Relaxed structures from a DFT study of these cases:
- an O vacancy with added SH near the interface of amorphous HfO2 on amorphous In2O3
- an O vacancy near the interface of amorphous HfO2 on amorphous In2O3

They can include metastable forms and reference structures, such as a clean host or a free molecule. Learned potentials proposed many of the starting structures, and made any amorphous part.

A periodic cell (HHf40In52O157S, charge +6, net moment 1 μB), relaxed in HSE06:
251
Lattice="11 0 0 0 11 0 0 0 26.2338" pbc="T T T"
O 10.874 9.512 0.033
Hf 5.343 5.512 0.116
O 9.495 7.21 0.316
Hf 7.723 8.209 0.289
O 5.794 9.492 0.282
O 1.093 0.852 0.54
In 9.793 0.229 0.622
O 10.957 4.569 0.553
O 3.75 6.535 0.595
O 7.717 0.898 0.769
In 1.702 5.763 0.797
O 2.736 3.715 0.938
O 2.786 9.761 1.103
In 0.814 2.835 1.295
In 5.744 0.375 1.412
In 4.269 8.363 1.42
O 3.831 1.341 1.598
O 8.664 9.412 1.776
O 9.954 1.954 1.875
O 5.622 4.726 1.92
O 6.583 7.5 1.915
In 7.997 2.834 1.973
In 10.647 8.452 1.971
O 1.412 7.425 2.123
In 2.167 0.193 2.459
In 4.282 3.178 2.549
O 6.147 2.106 2.687
O 8.431 4.718 2.8
O 1.208 4.944 2.995
O 1.427 2.029 3.239
O 0.218 10.301 3.161
In 6.753 5.853 3.258
O 5.655 10.258 3.292
O 4.08 7.634 3.394
In 7.349 9.043 3.378
In 10.233 5.293 3.546
O 10.036 7.404 3.748
In 10.394 1.446 3.878
In 2.227 6.68 3.859
O 8.369 2.038 4.128
O 3.71 4.305 4.201
In 6.5 0.961 4.525
O 2.71 10.612 4.501
In 1.769 3.602 4.646
O 7.173 7.395 4.653
O 10.627 3.471 4.811
In 4.175 9.043 4.883
O 4.566 1.795 4.951
O 7.837 10.338 5.017
In 0.828 9.762 5.136
O 6.618 4.805 5.199
O 2.167 8.158 5.454
In 8.479 3.497 5.627
In 9.102 7.531 5.625
O 10.681 0.563 5.728
In 5.012 3.619 5.742
O 9.314 5.483 5.67
O 1.572 5.572 5.657
In 3.292 0.743 6.206
O 6.843 2.255 6.342
O 4.982 10.354 6.391
O 2.075 2.537 6.532
O 4.619 7.534 6.495
O 10.362 8.956 6.501
In 6.35 6.355 6.575
In 8.945 10.571 6.693
In 10.941 4.931 6.911
In 2.687 6.762 7.081
O 7.61 7.966 7.227
In 0.395 1.594 7.511
O 9.791 3.178 7.481
O 4.603 4.677 7.495
O 1.803 10.73 7.491
In 5.662 9.064 7.88
In 6.136 1.306 8.011
O 4.085 1.478 8.219
O 1.767 4.964 8.204
O 10.336 6.526 8.152
O 10.123 0.152 8.333
O 7.505 5.277 8.353
O 7.353 10.663 8.356
In 3.06 3.376 8.497
In 0.39 9.197 8.501
O 1.856 7.688 8.768
In 8.508 7.133 8.936
O 5.621 7.286 9.03
In 2.837 0.093 9.334
In 8.628 3.62 9.313
O 1.569 2.046 9.406
O 6.687 2.702 9.373
In 5.729 5.176 9.438
O 4.502 9.803 9.567
In 0.744 5.99 9.686
O 9.6 8.905 9.66
In 8.835 10.971 9.962
O 10.346 4.463 10.143
O 4.235 3.923 10.259
O 1.334 10.079 10.349
O 9.403 1.931 10.594
In 5.021 8.14 10.841
O 8.049 7.052 10.934
In 0.368 2.856 11.012
H 6.265 10.212 11.082
In 5.627 2.651 11.283
O 7.324 4.141 11.378
O 0.329 7.126 11.365
O 1.695 4.808 11.538
O 5.398 6.155 11.46
O 6.532 9.408 11.554
In 1.661 8.652 11.746
In 9.518 8.272 11.751
O 3.841 1.036 11.88
O 6.873 1.143 11.923
O 9.039 10.347 11.975
In 3.625 5.293 12.067
In 8.372 2.634 12.412
O 3.449 7.914 12.433
In 7.463 5.907 12.507
S 3.663 10.642 12.459
O 0.92 1.648 12.735
O 10.167 3.707 12.88
In 0.066 5.558 12.867
O 4.477 3.502 12.981
O 0.173 9.053 13.194
In 7.269 10.507 13.247
In 10.542 0.004 13.27
O 9.372 6.868 13.352
O 4.75 10.176 13.38
In 2.779 2.448 13.535
O 9.2 1.51 13.991
O 7.005 3.089 14.1
O 3.892 5.867 14.142
O 1.453 3.916 14.226
O 6.78 5.63 14.386
Hf 10.908 2.667 14.639
Hf 4.106 8.019 14.584
O 8.734 9.365 14.612
O 0.698 6.371 14.698
O 3.48 1.043 14.795
Hf 5.391 4.162 14.809
O 5.951 8.01 14.842
O 6.875 0.309 15.128
O 0.327 0.598 15.137
Hf 10.376 7.984 15.079
Hf 2.331 5.396 15.519
O 1.302 8.761 15.548
In 2.092 10.687 15.51
Hf 7.879 2.191 15.684
O 9.503 3.644 15.659
O 3.484 3.704 15.797
O 3.875 9.652 15.994
Hf 7.015 6.795 16.149
O 9.076 6.515 16.15
O 3.292 7.109 16.24
Hf 4.965 0.612 16.252
O 5.842 2.566 16.288
Hf 8.15 10.064 16.491
O 9.13 0.848 16.632
O 0.812 2.471 16.599
O 5.636 5.307 16.556
O 9.937 9.06 16.879
O 7.126 8.466 17.248
Hf 9.25 4.805 17.326
O 1.778 5.003 17.377
Hf 2.266 8.409 17.399
Hf 0.008 0.867 17.499
O 7.95 3.247 17.518
O 6.323 10.904 17.517
O 3.586 1.079 17.609
Hf 2.526 3.059 17.674
O 1.457 10.385 17.66
Hf 6.183 4.045 18.009
O 0.694 7.402 18.075
O 7.522 5.684 18.151
O 4.352 3.422 18.505
O 10.558 4.485 18.74
O 8.525 10.136 18.754
Hf 10.094 8.575 18.949
O 1.433 1.621 18.95
O 9.983 1.591 19.056
Hf 6.528 9.629 19.061
O 3.09 9.037 19.159
Hf 2.913 0.113 19.429
Hf 1.198 5.773 19.374
O 5.772 7.835 19.431
O 3.1 6.333 19.529
O 2.094 3.847 19.614
O 8.845 7.34 19.753
O 4.94 10.643 19.899
O 6.07 4.484 20.056
Hf 0.172 2.937 20.163
Hf 7.06 6.416 20.27
O 10.575 9.974 20.266
Hf 8.896 0.528 20.429
Hf 4.083 3.598 20.5
O 7.192 1.752 20.576
O 0.332 7.456 20.557
Hf 3.992 7.667 20.565
O 3.649 1.635 20.748
O 7.203 10.186 20.99
O 0.274 4.895 21.149
O 8.435 5.115 21.203
O 1.947 10.679 21.229
O 9.551 2.443 21.347
Hf 5.636 0.715 21.538
O 5.42 6.682 21.606
Hf 7.459 3.455 21.8
Hf 0.835 9.066 21.806
O 3.194 4.684 21.898
Hf 9.842 6.511 21.892
O 1.058 2.437 21.972
O 7.801 7.514 22.02
O 5.366 2.819 22.091
O 2.687 7.982 22.069
O 9.289 0.089 22.354
O 9.976 8.502 22.659
O 4.242 10.889 22.714
Hf 2.473 1.04 22.812
Hf 8.011 9.533 22.895
Hf 1.302 4.413 22.995
O 6.474 4.768 23.141
O 0.558 6.413 23.177
Hf 10.21 1.742 23.286
O 6.749 0.27 23.45
O 8.19 2.712 23.471
Hf 4.428 4.368 23.528
Hf 6.551 6.758 23.487
O 6.15 8.784 23.64
O 0.809 0.535 23.79
O 2.99 2.801 23.764
O 9.122 6.248 23.948
O 1.123 8.968 23.882
O 10.764 3.611 24.032
Hf 2.589 7.271 24.087
O 4.649 6.339 24.193
O 2.534 5.206 24.371
Hf 5.017 10.27 24.533
Hf 10.429 7.86 24.74
O 3.145 0.433 24.837
O 8.548 9.014 24.819
O 3.492 8.899 24.933
O 9.336 1.056 25.001
Hf 7.43 1.757 25.087
O 4.984 3.806 25.414
In 9.451 4.708 25.362
O 5.503 1.085 25.569
O 6.85 6.597 25.583
O 1.204 7.218 25.605
Hf 1.765 10.136 25.554
In 3.566 2.225 25.833
O 7.924 3.513 26.128

A periodic cell (Hf40In52O158), relaxed in r2SCAN:
250
Lattice="11 0 0 0 11 0 0 0 26.2338" pbc="T T T"
O 9.512 7.096 0.23
Hf 7.715 8.108 0.228
O 5.819 9.436 0.241
Hf 5.577 5.462 0.285
O 0.006 4.525 0.401
O 3.877 6.407 0.493
O 1.044 0.818 0.558
In 1.803 5.658 0.609
In 9.831 0.212 0.664
O 7.734 0.831 0.746
O 2.732 3.639 0.962
O 2.774 9.688 1.077
In 5.743 0.299 1.407
In 0.767 2.87 1.411
In 4.256 8.258 1.378
O 3.803 1.248 1.592
O 6.46 7.141 1.571
O 8.67 9.285 1.678
O 9.882 1.967 1.943
In 10.762 8.314 1.909
In 7.924 2.9 2.043
O 5.676 4.543 2.034
O 1.57 7.258 2.04
In 2.131 0.133 2.463
In 4.243 3.051 2.645
O 6.138 1.981 2.66
O 8.382 4.834 2.728
O 1.078 4.747 2.882
O 0.229 10.156 3.05
O 1.371 1.939 3.279
In 6.649 5.925 3.335
O 5.649 10.191 3.28
O 4.25 7.521 3.36
In 7.522 9.254 3.391
In 10.193 5.277 3.589
O 10.167 7.407 3.746
In 2.374 6.472 3.787
In 10.269 1.51 3.988
O 3.588 4.496 4.079
O 8.251 2.204 4.196
O 7.256 7.559 4.453
O 2.723 10.584 4.508
In 6.371 1.003 4.618
In 1.713 3.559 4.635
O 4.381 1.964 4.736
In 4.238 9.04 4.831
O 10.588 3.459 4.883
O 7.969 10.574 4.932
In 0.826 9.631 5.047
O 6.487 4.974 5.262
O 2.246 8.066 5.294
O 1.474 5.548 5.574
O 9.253 5.483 5.613
In 9.071 7.528 5.607
O 10.779 0.522 5.715
In 4.834 3.752 5.71
In 8.297 3.598 5.757
In 3.286 0.788 6.232
O 6.579 2.425 6.342
O 5.129 10.596 6.273
O 2.099 2.602 6.491
O 10.376 8.95 6.477
O 4.622 7.788 6.584
In 9.011 10.577 6.707
In 10.901 4.888 6.881
In 6.128 6.326 6.899
In 2.674 6.725 7.022
O 7.563 7.983 7.097
O 4.309 5.025 7.273
In 0.478 1.645 7.538
O 9.704 3.154 7.482
O 1.917 10.87 7.643
In 5.69 9.213 7.896
In 6.109 1.343 8.044
O 10.235 6.469 8.069
O 4.083 1.685 8.185
O 1.663 4.991 8.195
O 7.427 5.208 8.322
O 7.418 10.717 8.264
O 10.19 0.222 8.362
In 3.108 3.566 8.589
O 1.714 7.736 8.575
In 0.482 9.399 8.564
In 8.478 7.218 8.831
O 5.898 7.434 9.13
In 8.656 3.646 9.325
O 1.532 2.223 9.389
O 6.821 2.538 9.522
In 2.95 0.361 9.647
In 0.684 6.127 9.646
O 9.497 8.978 9.594
O 4.67 10 9.609
In 8.807 0.104 9.932
In 6.128 5.439 9.97
O 4.37 4.241 10.206
O 10.303 4.561 10.207
O 1.369 10.171 10.418
O 9.399 2.018 10.667
O 8.178 6.657 10.794
In 0.374 2.932 11.037
In 5.085 8.357 10.968
O 3.167 7.386 11.132
In 5.47 2.592 11.237
O 3.671 1.491 11.321
O 0.128 7.256 11.33
O 7.174 4.252 11.536
O 1.605 4.787 11.532
In 9.204 8.308 11.643
In 1.681 8.632 11.734
O 5.473 6.349 11.759
In 3.559 5.447 11.944
O 9.009 10.415 11.912
O 6.81 1.287 12.183
O 6.876 8.724 12.157
In 8.324 2.771 12.457
In 10.919 5.638 12.71
In 7.342 6.181 12.708
O 0.83 1.59 12.754
O 10.182 3.745 12.949
In 2.889 2.228 13.119
O 4.507 3.604 13.051
O 4.51 9.063 13.179
In 7.158 10.485 13.154
O 0.309 9.122 13.334
O 9.257 6.977 13.372
In 10.377 10.968 13.357
O 3.07 8.894 13.527
O 9.179 1.591 14.02
O 3.782 5.963 14.116
O 1.639 3.785 14.213
O 7.148 3.569 14.312
O 6.294 6.222 14.55
O 3.578 0.907 14.587
Hf 0.067 2.635 14.595
O 0.618 6.346 14.602
O 8.85 9.51 14.56
Hf 5.302 4.298 14.84
Hf 4.566 7.846 14.872
In 2.17 10.357 14.855
Hf 10.393 8.047 15.034
O 6.827 0.371 15.075
O 0.447 0.52 15.164
Hf 2.256 5.428 15.438
Hf 7.891 2.197 15.646
O 6.313 8.49 15.643
O 9.642 3.587 15.696
O 1.207 8.709 15.7
O 3.551 3.843 15.927
O 3.833 9.63 16.076
Hf 4.878 0.564 16.183
O 9.108 6.453 16.171
O 5.842 2.536 16.303
O 3.315 7.069 16.332
Hf 8.052 10.023 16.415
Hf 7.15 6.82 16.479
O 9.098 0.777 16.589
O 0.864 2.444 16.6
O 5.712 5.314 16.713
O 9.948 9.17 16.826
Hf 9.349 4.702 17.305
O 1.649 5.02 17.325
Hf 0.067 0.776 17.392
Hf 2.262 8.465 17.397
O 6.236 10.686 17.43
O 8.011 3.185 17.52
O 3.599 1.113 17.592
Hf 2.534 3.109 17.645
O 7.711 8.34 17.719
O 1.437 10.351 17.85
Hf 6.214 3.938 18.025
O 0.64 7.443 18.112
O 7.627 5.594 18.251
O 4.37 3.384 18.549
O 10.568 4.428 18.795
Hf 9.938 8.592 18.825
O 8.494 10.31 18.786
O 1.471 1.643 18.941
O 10.05 1.543 19.026
Hf 6.559 9.65 19.098
O 3.15 9.034 19.184
Hf 2.896 0.124 19.372
Hf 1.173 5.797 19.358
O 5.801 7.824 19.361
O 3.102 6.294 19.497
O 2.109 3.877 19.61
O 9.014 7.199 19.871
O 4.954 10.703 19.88
Hf 0.213 2.9 20.134
O 6.099 4.434 20.077
Hf 7.113 6.377 20.224
O 10.503 9.885 20.242
Hf 8.93 0.553 20.414
Hf 4.077 3.606 20.524
Hf 3.999 7.643 20.501
O 7.193 1.755 20.565
O 0.462 7.4 20.613
O 3.632 1.653 20.776
O 7.185 10.196 21.027
O 0.272 4.88 21.168
O 8.422 5.094 21.247
O 1.912 10.708 21.199
O 9.566 2.446 21.331
Hf 5.623 0.723 21.535
O 5.45 6.63 21.492
Hf 0.837 9.057 21.735
Hf 7.445 3.443 21.813
Hf 9.881 6.494 21.835
O 3.187 4.691 21.942
O 1.078 2.434 21.976
O 7.786 7.542 21.979
O 2.757 8.022 22.031
O 5.363 2.796 22.124
O 9.312 0.085 22.361
O 9.996 8.49 22.623
O 4.242 10.876 22.711
Hf 2.467 1.028 22.808
Hf 8.03 9.523 22.878
Hf 1.303 4.409 23.009
O 6.447 4.752 23.145
O 0.646 6.429 23.172
Hf 10.215 1.75 23.29
Hf 6.479 6.769 23.379
O 6.767 0.27 23.484
O 8.185 2.7 23.482
Hf 4.427 4.367 23.594
O 6.137 8.795 23.604
O 0.808 0.56 23.812
O 2.99 2.787 23.783
O 1.144 8.999 23.817
O 9.212 6.238 23.867
O 10.73 3.63 23.986
O 4.561 6.401 23.966
Hf 2.608 7.269 24.012
O 2.503 5.185 24.467
Hf 5.023 10.262 24.534
Hf 10.462 7.838 24.679
O 3.141 0.408 24.844
O 8.557 8.968 24.783
O 3.507 8.881 24.905
O 9.365 1.077 25.024
Hf 7.439 1.736 25.113
In 9.404 4.76 25.364
O 6.916 6.512 25.386
O 4.996 3.841 25.466
Hf 1.762 10.089 25.543
O 5.497 1.083 25.578
O 1.254 7.291 25.587
In 3.562 2.208 25.86
O 7.852 3.545 26.143
O 10.865 9.46 26.229
